Simulation summary

CuAg8 (P-31m) | r2SCAN | E_form 0.0 eV atom⁻¹